With DFT (PBEsol), we obtain for Sr3Ga2O6 in #167 an effective mass of electrons of 0.42 m_e.
With r2SCAN meta-GGA, we obtain for SrYF5 in #15 an effective mass of electrons of 0.95 m_e.
Calculations on VOBr3 in Aem2 with r²SCAN+D3(BJ) (remark: doubtful) yield an effective mass of electrons of 3.19 m_e.
With DFT-LDA, we obtain for Ge2SnS2Te in #156 an effective mass of electrons of 0.30 m_e.
With r2SCAN meta-GGA, we obtain for silica in #1 (-1% uniaxial strain along [100]) an effective mass of electrons of 0.58 m_e. In experiments on SiO2 (amorphous), the electron mass is 0.5 m_e (film, tunnelling effective mass, thermally grown thin oxide, Fowler-Nordheim tunnelling).
Calculations on RbCaSbBr6 in #149 with DFT (PBEsol) yield an effective mass of electrons of 1.02 m_e.
With HSE06 hybrid DFT, we obtain for Mg2SiO4 in P-3m1 an effective mass of electrons of 0.41 m_e.
Calculations on PICl6 in #113 with r²SCAN+rVV10 yield an effective mass of electrons of 2.88 m_e.
With r2SCAN meta-GGA, we obtain for Be2Zn5S7 in #160 (+3% biaxial strain in the (0001) plane, other dimensions held) an effective mass of electrons of 0.25 m_e.
Calculations on Li4CoSn2S7 in C2 with HSE06 hybrid DFT (remark: doubtful) yield an effective mass of electrons of 1.10 m_e.
With HLE16, we obtain for scandium niobate in #65 (-1.6% uniaxial strain along [100]) an effective mass of electrons of 0.98 m_e.
Calculations on SeOCl2 in #29 with r²SCAN+D3(BJ) yield an effective mass of electrons of 1.52 m_e.